DFT results

| formula | space group | system | functional | remark | result |
|---|---|---|---|---|---|
| monoclinic Hf2CoNi6 | No. 12 | (0 0 1) surface, 17.8 Å film | HISS | - | theoretical VBM–CBM gap 0.00 eV |
| orthorhombic cobalt phosphosulfide (CoPS) | No. 31 | (0 1 0) surface, 13.1 Å film | r2SCAN+rVV10 | - | specific surface energy 1.90 J m-2 |
| tetragonal YAu2Si2 | No. 139 | Sn_Si center, 1 in 10 | DFT-LDA | doubtful: it includes the strain energy of another functional's geometry | substitution energy E_sub 0.68 eV |
| tetragonal ordered Mg0.5Zn0.5Sc | No. 123 | neutral Sc_Mg center, 32-atom cell | HSE12s | - | density of electronic states g(E) within roughly 0.4 eV on either side of the Fermi level 0.734 states/eV per atom |